{"formula": "GaSb", "sg": "F-43m", "case": "Si on Sb's site at the Sb core of the 90° Shockley partial, Burgers vector 1/6⟨112⟩, line along ⟨110⟩, glide plane (111), core structure: glide set, with the double-period reconstruction, one defect per 17.3 Å of line", "xc": "r²SCAN", "dNN(Si), bulk, q = -1 [Å]": 2.42, "Löwdin partial charge of Si in the bulk for the -1 charge state [e]": -0.01}
{"formula": "GaAs", "sg": "F-43m", "case": "Si on As's site at the As core of the Lomer edge dislocation, Burgers vector 1/2⟨110⟩, line along ⟨110⟩, glide plane (001), core structure: 5/7 ring, one defect per 16.0 Å of line", "xc": "r²SCAN", "remark": "the crystal between the cell's cores is strongly sheared", "dNN(Si), bulk, q = -1 [Å]": 2.37, "Löwdin partial charge of Si in the bulk for the -1 charge state [e]": -0.07}